{"formula": "YInAl2O6", "sg": "R3", "xc": "RPBE", "remark": "doubtful: it includes the strain energy of another functional's geometry", "energy of mixing from InAlO3 and YAlO3 in the R32 structure [meV/atom]": -6.528}